First-principles data

compound & system & theory & remark & result \\
\hline
MoOF$_{4}$* → MoF$_{4}$* + O* on Mo(110) precovered with 10.7 CO/nm² & 1.12 nm² cell & optB88-vdW//rev-vdW-DF2 & the same calculation in rev-vdW-DF2 missed its lab check on clean surfaces' barriers; a ligand has nearly left the adsorbed molecule; the barrier may be far too high, as the path may not begin at the reactant's lowest pose; the saddle has no imaginary mode on a rigid slab & transition-state energy relative to the adsorbed reactant 0.67 eV \\
the reaction Hf(N(CH3)2)3(Cp)* → Hf(N(CH3)2)3* + (Cp)* on Hf/N-terminated HfN(100) & - & RPBE//rev-vdW-DF2 & a much lower path may exist; only an estimate, as no saddle converged; the reactant is unbound in this method, so this means little & transition-state energy relative to the adsorbed reactant 0.92 eV \\
reaction Rh(hfac)(CO)2* → Rh(hfac)(CO)* + CO* on Rh(211) precovered with 1.1 hfac per nm² & 1.78 nm² cell, hfac: hexafluoroacetylacetonate & rev-vdW-DF2 & this method missed its lab check on clean surfaces' barriers & transition-state energy relative to the adsorbed reactant 0.12 eV; E$_{TS}$ relative to the gas-phase reactant -3.23 eV \\
decomposition of surface-bound CH$_{3}$N(CH$_{3}$)CH$_{2}$CH$_{2}$NCH to surface-bound CH$_{3}$N(CH$_{3}$)CH$_{2}$CH$_{2}$N and CH on aluminum-terminated Ni$_{2}$Al$_{3}$(10$\bar{1}$1) & - & optB88-vdW//rev-vdW-DF2 & the same calculation in rev-vdW-DF2 missed its lab check & transition-state energy relative to the adsorbed reactant 1.25 eV \\
reaction Al(CH$_{3}$)$_{3}$Cl* → Al(CH$_{3}$)$_{2}$Cl* + CH$_{3}$* on Al/Cu-terminated θ-CuAl$_{2}$(101) & - & rev-vdW-DF2 & this method missed its lab check & transition-state energy relative to the adsorbed reactant 0.18 eV \\
Mo(CO)4(ads) → Mo(CO)3(ads) + CO(ads) on Mo/Si-terminated t-MoSi2(110) & - & optB88-vdW//rev-vdW-DF2 & the same calculation in rev-vdW-DF2 missed its lab check; a ligand is bound by another atom than usual & transition-state energy relative to the adsorbed reactant 0.21 eV \\
the reaction CH3CH2CH2CH2* → CH3CH2CH2CH* + H* on Al/Ru-terminated RuAl(110) & - & optB88-vdW//rev-vdW-DF2 & the same calculation in rev-vdW-DF2 missed its lab check & transition-state energy relative to the adsorbed reactant 0.26 eV \\
decomposition of AlH(CH$_{3}$)$_{2}$* to Al(CH$_{3}$)$_{2}$* + H* over Al/Ni-terminated NiAl(110) in the presence of coadsorbed CH$_{3}$ (7.5 nm⁻²) & 0.94 nm² cell & r²SCAN+rVV10//rev-vdW-DF2 & the same calculation in rev-vdW-DF2 missed its lab check on clean surfaces' barriers; the layer rearranges into a lower form than its reference; an adsorbed state may be short-lived; the layer has a lower arrangement that the search missed; counts from the reactant's rearranged layer; the top may be too high, as its layer is in a higher form than the reactant's & transition-state energy relative to the adsorbed reactant 0.24 eV \\
reaction Al(dmap)(CH3)* → Al(dmap)* + CH3* on Al/Cu-terminated η2-CuAl(001) (axes b < c < a) & dmap: 1-dimethylamino-2-propoxide & optB88-vdW//rev-vdW-DF2 & the same calculation in rev-vdW-DF2 missed its lab check; the barrier may be too low, as DFT didn't follow the whole path & transition-state energy relative to the adsorbed reactant 0.91 eV \\
acac* → CH$_{3}$CCHC(CH$_{3}$)O* + O* on Co/Si-terminated CoSi$_{2}$(110) & acac: acetylacetonate & r²SCAN+rVV10//rev-vdW-DF2 & the same calculation in rev-vdW-DF2 missed its lab check & transition-state energy relative to the adsorbed reactant 0.56 eV \\
Si$_{2}$H$_{6}$* → SiH$_{3}$SiH$_{2}$* + H* on CoSi(100) (Co/Si-terminated) with 3.2 nm⁻² of preadsorbed N,N'-dimethylacetamidinate & 1.56 nm² cell, Me-amd: N,N'-dimethylacetamidinate & RPBE//rev-vdW-DF2 & it may split as it lands; the layer has a lower arrangement that the search missed; the reactant is unbound in this method, so this means little & transition-state energy relative to the adsorbed reactant 0.14 eV \\
CH$_{3}$CH$_{2}$I* → CH$_{3}$CHI* + H* on Ru(0001) precovered with 2.0 CH$_{2}$CHCHCH$_{2}$/nm² & 1.02 nm² cell & optB88-vdW//rev-vdW-DF2 & the same calculation in rev-vdW-DF2 missed its lab check on clean surfaces' barriers; only an estimate, as no saddle converged; further bonds break past the saddle; the top lies below the separated reactants or products & transition-state energy relative to the adsorbed reactant 0.68 eV \\
reaction Zr(N(CH3)2)3(Cp)* → Zr(cyclo[CCHCHCHCH])(N(CH3)2)3* + H* on Al-terminated D023-ZrAl3(110) & - & r²SCAN+rVV10//rev-vdW-DF2 & the same calculation in rev-vdW-DF2 missed its lab check & transition-state energy relative to the adsorbed reactant 1.18 eV; E$_{TS}$ relative to the gas-phase reactant -0.66 eV \\
dissociation of Si(CH$_{3}$)(OC(CH$_{3}$)(CHC(CH$_{3}$)(O)))* into SiOC(CH$_{3}$)(CHC(CH$_{3}$)(O))* and CH$_{3}$* on the Pt(111) surface & - & RPBE//rev-vdW-DF2 & the barrier may be too low, as DFT didn't follow the whole path & transition-state energy relative to the adsorbed reactant 1.60 eV \\
the reaction H2* → 2 H* on Ir(111) precovered with 7.8 NH per nm² & 1.03 nm² cell & rev-vdW-DF2 & this method missed its lab check on clean surfaces' barriers; the layer rearranges into a lower form than its reference; the layer has a lower arrangement that the search missed; the barrier may be too high, as the path starts above the reactants' lowest state; counts from the reactant's rearranged layer; the top may be too high, as its layer is in a higher form than the reactant's; the saddle is mainly another motion than the bond's breaking & transition-state energy relative to the adsorbed reactant 0.63 eV \\
SiH$_{4}$* → SiH$_{3}$* + H* over Si-terminated NbSi$_{2}$(10$\bar{1}$2) in the presence of 3.9 N(CH$_{3}$)$_{2}$ per nm² & 1.53 nm² cell & rev-vdW-DF2 & this method missed its lab check on clean surfaces' barriers; the layer rearranges into a higher form than its reference, and a lower one may exist; it may split as it lands & transition-state energy relative to the adsorbed reactant 0.00 eV \\
reaction Ti(CH3CH(CH3)O)4* → TiO(CH3CH(CH3)O)3* + CH3CHCH3* on N/Ti-terminated TiN(100) & - & optB88-vdW//rev-vdW-DF2 & the same calculation in rev-vdW-DF2 missed its lab check & transition-state energy relative to the adsorbed reactant 1.12 eV; E$_{TS}$ relative to the gas-phase reactant -3.25 eV \\
the reaction SiClI2* → SiClI* + I* on Si-terminated Mo5Si3(110) & - & RPBE//rev-vdW-DF2 & further bonds break past the saddle & transition-state energy relative to the adsorbed reactant 0.13 eV \\
elementary step Si$_{2}$H$_{6}$(ads) → SiH$_{3}$SiH$_{2}$(ads) + H(ads) on CsCl-structured RuSi(110) terminated by both Ru and Si, at a trimethylenemethane precoverage of 2.1 nm⁻² & 0.97 nm² cell, tmm: trimethylenemethane & r²SCAN+rVV10//rev-vdW-DF2 & the same calculation in rev-vdW-DF2 missed its lab check on clean surfaces' barriers; an adsorbate has partly split; it may split as it lands & transition-state energy relative to the adsorbed reactant 0.59 eV \\
SiCl$_{4}$* → SiCl$_{3}$* + Cl* on Si-terminated Mo$_{3}$Si(110) with 7.4 Cl nm⁻² preadsorbed & 1.35 nm² cell & rev-vdW-DF2 & this method missed its lab check on clean surfaces' barriers; the layer rearranges into a higher form than its reference, and a lower one may exist & transition-state energy relative to the adsorbed reactant 1.73 eV; E$_{TS}$ relative to the gas-phase reactant 1.39 eV \\
chlorine loss from adsorbed SiClN(CH$_{3}$)$_{2}$ (SiClN(CH$_{3}$)$_{2}$* → SiN(CH$_{3}$)$_{2}$* + Cl*) on the Ni/Si-terminated NiSi(010) slab with bulk axes b < a < c & - & rev-vdW-DF2 & this method missed its lab check & transition-state energy relative to the adsorbed reactant 0.71 eV \\
reaction TaCpN* → Ta(Cp)* + N* on N-terminated ε-TaN(10-11) & - & optB88-vdW//rev-vdW-DF2 & the same calculation in rev-vdW-DF2 missed its lab check; the saddle has no imaginary mode on a rigid slab & transition-state energy relative to the adsorbed reactant 1.00 eV \\
surface reaction Si$_{2}$H$_{6}$* → SiH$_{3}$SiH$_{2}$* + H* on nickel-terminated δ-Ni$_{2}$Si(100) (axes b < a < c) precovered with 13.4 silicon atoms/nm² & 1.05 nm² cell & rev-vdW-DF2 & this method missed its lab check on clean surfaces' barriers; the surface itself rearranges & transition-state energy relative to the adsorbed reactant 0.49 eV; reverse activation energy relative to the separately adsorbed products 1.88 eV; E$_{TS}$ relative to the gas-phase reactant 0.04 eV \\
reaction NiCp(NO)* → Ni(NO)* + (Cp)* on Si-terminated NiSi2(111) precovered with 5.2 CH3 per nm² & 1.15 nm² cell & optB88-vdW//rev-vdW-DF2 & the same calculation in rev-vdW-DF2 missed its lab check on clean surfaces' barriers & transition-state energy relative to the adsorbed reactant 1.19 eV; E$_{TS}$ relative to the gas-phase reactant -0.03 eV; ΔE$_{a}$,app (covered − clean), with gas-phase reference states 1.40 eV \\